Simulation summary

the reaction SiI3N(C(CH3)(NCH3))(CH3)* → Me-amd* + SiI3* on Si-terminated NiSi2(111), Me-amd: N,N'-dimethylacetamidinate by r2SCAN+rVV10//rev-vdW-DF2 (remark: the same calculation in rev-vdW-DF2 missed its lab check; a lower, chelated state may have been missed; only an estimate, as no saddle converged) => energy barrier for the surface reaction from the adsorbed initial state 0.18 eV
gaseous Rh(EtCp)(CO)2, name: dicarbonyl(ethylcyclopentadienyl)rhodium by PBE0-D3(BJ)//ωB97X-D3(BJ) (remark: not checked against measurements) => VIE 7.42 eV, adiabatic ionization energy 7.15 eV, EA_ad 0.53 eV, negative-ion vertical detachment energy 1.31 eV
CCC* + C* formation from the star isomer of C4* on the Al-terminated (110) surface of Al3Ta, star-C4: three bare carbon atoms around a fourth by harmonic transition-state theory on rev-vdW-DF2 (remark: this method missed its lab check on barriers) => log10 of the rate constant of the forward reaction in s⁻¹ at 200 °C 1.6, log10 of the rate constant of the forward reaction in s⁻¹ at 300 °C 3.6, log10 of the rate constant of the forward reaction in s⁻¹ at 400 °C 5.1, log10 of the reverse rate coefficient in s⁻¹ per surface site at 300 °C, for unit coverages of the reacting species -0.2
amorphous In-Ga-Zn oxide (In:Ga:Zn = 1:4:1), O atom (bonded to 1 Ga and 2 Zn; 3.67 Å from the defect) at interstitial H (charge +1; as a hydroxyl; nearest metals Ga at 2.5 Å, In at 2.7 Å, Ga at 2.8 Å, In at 3.1 Å and Ga at 3.2 Å) by LAK on r2SCAN geometries (remark: such values missed their lab check; a learned potential made the glass) => C_Q(¹⁷O) 5.00 MHz
vacuum-separated HfO2 (100) slab containing 6 cation layers and constructed from the monoclinic structure (space group P21/c), adsorbate density 1 H2O/27 Å² on each face by PBEsol on r2SCAN+rVV10 geometries (remark: not checked against measurements; sensitive to the arrangement of H) => magnitude of the vacuum-level step across the film 0.00 eV
SiN* → N* + Si* on Co/Si-terminated CoSi(100) by rev-vdW-DF2 (remark: this method missed its lab check; the saddle has no imaginary mode on a rigid slab) => energy barrier for the surface reaction from the adsorbed initial state 0.96 eV
one added water molecule (whole or as two hydroxyls) in amorphous In-Ga-Zn oxide (In:Ga:Zn = 3:1:1), at a site beside a void where it rests at charge 0 as two hydroxyls, with O bonded to Zn at 2.05 Å, In at 2.10 Å, In at 2.53 Å, and O bonded to In at 2.19 Å, In at 2.22 Å, In at 2.33 Å, Fermi level at the conduction band minimum, against water vapour by hybrid DFT (HSE06) (remark: a learned potential made the glass; not checked against measurements, and a related check on crystals missed; without dispersion; one site in one model) => E_f (q = 0) -0.70 eV
HI on oxygen-covered, Al-terminated θ-CuAl2(001) (O coverage 13.7 nm⁻²), surface cell area 1.46 nm² by r2SCAN+rVV10//rev-vdW-DF2 (remark: the same calculation in rev-vdW-DF2 missed its lab check on clean surfaces; the surface itself rearranges; the layer rearranges into a lower form than its reference; an adsorbed state may be short-lived; the layer has a lower arrangement that the search missed; may include a further rebuilding of the surface; it binds differently on the clean surface) => adsorption energy penalty vs. the clean surface (positive = weaker binding) 0.29 eV
Σ43 (335)[1-10] symmetric tilt grain boundary in diamond-cubic Ge by DFT (r2SCAN) (remark: may depend on the cell's size) => radius of the largest sphere that contains no nucleus 2.98 Å
amidinate species AlH2(Me-amd) adsorbed on a (111)-oriented nickel surface, Me-amd: N,N'-dimethylacetamidinate by rev-vdW-DF2 (remark: this method missed its lab check on binding energies; some starts fell apart, so it may be short-lived) => Gibbs adsorption energy within the harmonic approximation at 200 °C and 10 Pa -0.57 eV, Gibbs adsorption energy within the harmonic approximation at 300 °C and 10 Pa -0.25 eV, Gibbs adsorption energy within the harmonic approximation at 400 °C and 10 Pa 0.07 eV
dangling bond of O3≡Si• type near the SiO2/Si0.5Ge0.5(001) interface (Si0.5Ge0.5 strained to Si), 3.6 Å into the amorphous SiO2 from interface 2, total charge 0, reaction: Si• + H2O → Si-OH + H by DFT (r2SCAN) (remark: one path at one site in one model; an end point may not be fully relaxed; the path dips below its start; not checked against measurements) => ΔE‡ (forward) 0.45 eV, EFS − EIS -0.33 eV
an O dangling bond (backed by one Si) with added H near the interface of SiO2 on Si(111), 4.2 Å into the amorphous SiO2 from interface 1 by DFT (r2SCAN) (remark: one site in one model; the defect moves or rebonds away from this site; a lower structure may be missing; the same calculation in HSE06 missed its lab check) => passivation energy relative to H2 molecules (negative if exothermic) with the Fermi level at Si midgap -0.72 eV
Al7BN8 (Cm), Mo on B's site, an ordered alloy by hybrid DFT (HSE06) (remark: less sure for a partly filled d or f shell; the host's gap may be too narrow) => E(0/1-) - E_VBM 3.71 eV, E_CBM - E(0/1-) 1.34 eV
bare (100) face of ZrN by PBEsol ΔSCF on r2SCAN+rVV10 geometries (remark: its lab check passed, but had no case like this) => bulk N 1s core-level BE (interior component, zero at the Fermi level, one-line calibration to experiment) 397.49 eV
Ti on Zn's site with added H near the interface of amorphous HfO2 on amorphous InGaZn4O7, 2.0 Å into the amorphous InGaZn4O7 from interface 1 by hybrid DFT (HSE06) (remark: one site in one model; an unsure charge correction; not checked against measurements) => binding energy Eb referenced to an isolated H atom, positive for a bound state, for the Fermi level at the valence band maximum of amorphous InGaZn4O7 5.40 eV, energy released on binding a free H atom, with the Fermi level at mid-gap of amorphous InGaZn4O7 4.16 eV, energy released on binding a free H atom, with the Fermi level at the conduction-band minimum of amorphous InGaZn4O7 2.93 eV
amorphous InGaZnO_x (In/Ga/Zn molar ratio 3/1/2), O atom (bonded to 3 In and 1 Zn; 3.05 Å from the defect) at an O vacancy (charge 0; the missing O was bonded to 2 In and 1 Ga; nearest metals In at 1.7 Å, In at 2.3 Å, Ga at 2.4 Å, Ga at 3.1 Å and Zn at 3.5 Å) by DFT (r2SCAN) (remark: such values missed their lab check; a learned potential made the glass; it may ionize in a larger cell) => C_Q(¹⁷O) -2.56 MHz, quadrupolar asymmetry parameter ηQ 0.28